Compound; Symmetry; System; Functional; Remark; EA [eV]
tetragonal La2FeAlO6; I4/m, no. 87; (100) surface plane, slab thickness = 8.1 Å; HISS; not the ground state; 2.9
Sr2CeO4; Pbam; (100) surface, 12.1 Å film; PBEsol; -; 3.0
monoclinic Ca2ScBiO6; P21/c, no. 14; (010) surface plane, slab thickness = 5.8 Å; PBEsol; -; 4.3
orthorhombic NaAlF4; Cmcm, no. 63; (110) surface plane, slab thickness = 10.6 Å; HSE06; -; 1.3